We ran r2SCAN on the (110) surface plane of V2Ti [I4/mmm] (film 6.4 angstroms in thickness) and found that its E_surf is 2.4 J m⁻².
When the (110) surface of Au5Ag4Zn4 [I4/m] (21.3 Å film) is calculated with HSE06, the calculated energy band gap is 0.0 eV.
When Cu_Ti in rock salt TiC [Fm-3m] (site fraction 1/16) is calculated with r2SCAN, the substitutional energy is 6.3 eV.
When vanadium at the Ni position in NiBaO3 [P63mc] (site fraction 1/6) is calculated with PBEsol+U, the net spin magnetisation per cell is 1.001 μ_B and the largest on-site spin moment is 1.202 μ_B.
When β-CrAsO4 is calculated with OFR2, the largest on-site spin moment is 2.807 μ_B.
When V_Pt⁰ (site 3 of 5) in Pt14FeTa [P4/mmm] (32-site supercell, all Δμ = 0 relative to the elemental phases) is calculated with r2SCAN, the formation enthalpy is 1.8 eV.
We ran PET-MAD-S 1.6 (machine-learned potential) on NaCNS [Pnma] and found that its formation energy from the elements is -0.5 eV per atom. Experiment gives it a formation enthalpy of -41.73 kcal/mol (thiocyanate, 298 K).
We ran PBEsol+DMFT on Ni2Co2Fe [R3m] and found that its maximum long-time d-shell magnetic moment in the paramagnetic phase is 1.798 μ_B, its maximum instantaneous local moment of a d shell is 2.389 μ_B and its quasiparticle mass enhancement is 2.720.
We ran PBEsol on Al3NiPt2Ti2Hf [Amm2] and found that its volume is 15 Å^3/atom.
We ran PET-MAD-S 1.6 (machine-learned potential) on ZnPd2Sc3 [P4/mmm] and found that its volume is 18 Å^3/atom.
We ran r2SCAN on V_Ga⁰ (site 3 of 3) in Ga3BN2As2 [Cm] (32-site supercell, all Δμ = 0 relative to the elemental phases) and found that its formation enthalpy is 1.0 eV.
When the (010) surface plane of SrHN [Cmcm] (film 12.6 angstroms in thickness) is calculated with PBEsol, the ionisation energy is 2.3 eV.
We ran MS-PBEl on Pd_Ru (site 1 of 2) in Ru3Hf5 [P4/mmm] (site fraction 1/12) (remark: doubtful: it includes the strain energy of another functional's geometry) and found that its substitutional energy is 0.0 eV.
When Sb_Ta (next to 6 C) in NbTaCN [P3m1] (site fraction 1/12) is calculated with PBEsol, the substitutional energy is 7.1 eV.
When the (100) surface plane of PdCa3Ba [I4mm] (film 8.6 angstroms in thickness) is calculated with HSE06, the calculated energy band gap is 0.0 eV.
When a neutral S vacancy (next to 4 Ni) in Ni6AgS8 [R-3] (30-atom cell) is calculated with PBEsol, the electronic DOS in a window of about ±0.4 eV centered on the Fermi energy is 0.561 states/eV per atom.
We ran MACE-MPA-0 (machine-learned potential) on CaYAgTe3 [Cmcm] and found that its modulus of rigidity (Hill average) is 15.45 GPa, its Young's modulus E in the Hill approximation is 40.53 GPa, its maximum phonon frequency at Γ (simulation cell) is 157.4 cm⁻¹, its νH is 0.311, its polycrystalline longitudinal sound velocity is 3.131 km/s and its aggregate shear-wave velocity VS is 1.639 km/s.
When the (010) surface of Ba2SrWO6 [C2/m] (6.0 Å film) is calculated with rMS-RPBEl (remark: doubtful: it includes the strain energy of another functional's geometry), the E_surf is 0.6 J m⁻².
When Y_Sc⁰ (8-fold site) in Ir5Sc4Y [P4/mmm] (40-site supercell, all Δμ = 0 relative to the elemental phases) is calculated with r2SCAN, the formation enthalpy is 0.9 eV.
When Pb_In in Ga2In2Mg7 [C2/m] (site fraction 1/6) is calculated with MS0 (remark: doubtful: it includes the strain energy of another functional's geometry), the substitutional energy is 0.0 eV.
When a neutral Zn vacancy (4-fold site) in Sr2Pd2Zn3 [C2/m] (28-atom cell, from the pure elements) is calculated with HSE06 (remark: doubtful: it includes the strain energy of another functional's geometry), the formation enthalpy is 1.4 eV.
We ran r2SCAN on Pd_Cu in CuYbSb [P63/mmc] (site fraction 1/8) (remark: doubtful: the average over energy may be far from the value at the Fermi level itself, and can even change the other way) and found that its electronic DOS in a window of about ±0.4 eV centered on the Fermi energy is 4.980 states/eV per atom.
When a (100) thin film of Ga3Pt2Mg4 (thickness ≈ 14 Å, indices referred to the ordered cell, In substituted for the outermost Mg) is calculated with PBEsol, the electronic DOS in a window of about ±0.2 eV centered on the Fermi energy is 0.280 states/eV per atom.
We ran r2SCAN on Ni7Mo6 [R-3m] and found that its electronic DOS in a window of about ±0.4 eV centered on the Fermi energy is 1.132 states/eV per atom.